Computed values

| crystal | space group | system | theory | remark | result |
|---|---|---|---|---|---|
| HfTaMn₂ | P4/mmm | (1 1 0) face, thickness t = 6.5 Å | BEEF-vdW | - | magnetic moment per atom 0.58 Bohr magnetons per atom |
| Hf3Zr3PdSb2 | P31m | neutral Zr vacancy, 27-atom cell | r2SCAN | - | DOS within ~0.4 eV of EF 0.750 states/eV per atom |
| Ca₃STe₂ | P6₃/mmc | - | PBEsol | - | volume 28.3 Å3/atom |
| Eu₂ZnCu₃Ga₄ | Cm | - | HSE06 | - | DOS within ~0.4 eV of EF 0.427 states/eV per atom; degree of spin polarisation around EF 4.06 %; largest local spin magnetic moment μ_spin 6.940 Bohr magnetons |
| Ag₂Al | Cm | (0 1 0) face, thickness t = 5.8 Å | EAM (force field) | - | surface energy σ 1.11 J/m^2 |
| V₃Cr₅ | P4/mmm | (1 1 0) face, thickness t = 10.1 Å | HSE06 | - | DOS within ~0.2 eV of EF 0.639 states/eV per atom |
| BaSrCa₂Cu₂N₂ | Amm2 | - | r2SCAN | - | volume 22.5 Å3/atom |
| ScGaAlN₃ | P6₃mc | P replacing N (next to 3 Al and 1 Sc), 1-in-18 replacement | HSE06 | - | computed maximum gap around the Fermi energy 3.382 eV; computed E_gap (HOMO-LUMO) 3.382 eV |
| Mg₂Cd₃Se₂Te₃ | Imm2 | (0 1 0) face, thickness t = 4.5 Å | PBEsol | - | surface energy σ 0.29 J/m^2 |
| r-BN | R3m | neutral H interstitial, 64-atom cell | r2SCAN | - | M_tot per cell 1 Bohr magnetons; largest local spin magnetic moment μ_spin 0.050 Bohr magnetons |
| I | C2 | Cl on a lattice site (site 3 of 4), 1-in-24 replacement | rVV10 | - | lattice parameter b 4.460 Å |
| La2AgSi3 | P-6m2 | (11-20) surface, 6.3 Å film | PBEsol | - | surface energy σ 1.22 J/m^2 |
| LaV₆Sn₆ | P6/mmm | (101̄1) face, thickness t = 8.4 Å | PBEsol | - | DOS within ~0.2 eV of EF 0.759 states/eV per atom |
| TaNb₆Ru₇ | P1̄ | W replacing Nb (8-fold site), 1-in-12 replacement | r2SCAN | - | DOS within ~0.4 eV of EF 0.547 states/eV per atom |
| La₂AlSi | P2₁/m | - | WC | doubtful: it includes the strain energy of another functional's geometry | E_f -0.57 eV per atom |
| Ba₆Zn₂HgIn₃ | Immm | - | r2SCAN | - | longitudinal sound speed in the polycrystalline material 2.798 km s⁻¹; speed of sound (shear waves, polycrystal) 1.621 km s⁻¹; Debye temperature (elastic) 160.8 K |